DFT results

r2SCAN+rVV10 with HSE06 band edges gives N_Se in CaSrSe₂ [P4/nmm] (direct coordinates 0.25 0.25 0.87, Wyckoff symbol 2c) (remark: further charges may be stable) a free-to-bound emission linewidth at room temperature (electron capture in charge state 0) of 0.46 eV.
r2SCAN with HSE06 band edges gives v_O in In₂Sc₄O₉ [P-3c1] (6f site at (0.31, 0, 0.25)) an emission linewidth at room temperature for hole capture by the +1 charge state of 0.64 eV.
r2SCAN with HSE06 band edges gives Cl_O in topaz-type Al₂GeO₄F₂ (direct coordinates 0.03 0.25 0.28, Wyckoff symbol 4c) an emission linewidth at room temperature for hole capture by the 0 charge state of 0.88 eV.
r2SCAN with HSE06 band edges predicts that Ti_Nb in NbLi₇O₆ [R3] (remark: The perfect crystal gains by a distortion that a defect or a carrier set off in another calculation, so it is probably unstable at 0 K, and these numbers are for the undistorted form) has a free-to-bound emission linewidth at room temperature (electron capture in charge state 0) of 0.76 eV.
r2SCAN with HSE06 band edges gives Gd_La in WLa₆O₁₂ [R-3] (remark: further charges may be stable) a free-to-bound emission linewidth at room temperature (electron capture in charge state +1) of 0.69 eV.
r2SCAN+rVV10 with HSE06 band edges predicts that O_As in chalcopyrite SnMgAs₂ has an emission linewidth at room temperature for hole capture by the -1 charge state of 0.32 eV.
r2SCAN with HSE06 band edges gives F_O in CoMgBO₄ [Pnma] (8d site (0.15, 0.54, 0.28)) an emission linewidth at room temperature for hole capture by the 0 charge state of 0.65 eV.
r2SCAN with HSE06 band edges predicts that Al on Y's site in YAB (YAl3(BO3)4) [R32] has an emission linewidth at room temperature for hole capture by the -1 charge state of 0.89 eV.
r2SCAN+rVV10 with HSE06 band edges gives Se_Cd in cadmoselite (CdSe) (remark: further charges may be stable) a free-to-bound emission linewidth at room temperature (electron capture in charge state +1) of 0.39 eV.
r2SCAN with HSE06 band edges predicts that Li_Sr in SrSnP₂O₈ [C2/c] (remark: further charges may be stable) has a free-to-bound emission linewidth at room temperature (electron capture in charge state 0) of 0.86 eV.
r2SCAN+rVV10 with HSE06 band edges predicts that Bi_In in InBiBa₂S₅ [Cmc2₁] (remark: further charges may be stable) has a free-to-bound emission linewidth at room temperature (electron capture in charge state +1) of 0.32 eV.
r2SCAN with HSE06 band edges predicts that Hᵢ in TiBa₂OF₆ [Cc] (remark: further charges may be stable) has an emission linewidth at room temperature for hole capture by the 0 charge state of 0.79 eV.
r2SCAN with HSE06 band edges gives Zr_Sc in scheelite-type VScO₄ (remark: further charges may be stable) an emission linewidth at room temperature for hole capture by the 0 charge state of 0.60 eV.
r2SCAN with HSE06 band edges predicts that Cl_O in Mo₂Zn₃O₉ [P2₁/m] (2e site (0.58, 0.25, 0.16)) (remark: further charges may be stable) has an emission linewidth at room temperature for hole capture by the 0 charge state of 0.67 eV.
r2SCAN with HSE06 band edges predicts that Pr_Sn in chalcopyrite SnBeP₂ (remark: further charges may be stable) has a free-to-bound emission linewidth at room temperature (electron capture in charge state 0) of 0.31 eV.
r2SCAN with HSE06 band edges gives Li on Zn's site in Zn2SiO4 [I-42d] (remark: further charges may be stable) a free-to-bound emission linewidth at room temperature (electron capture in charge state 0) of 0.74 eV.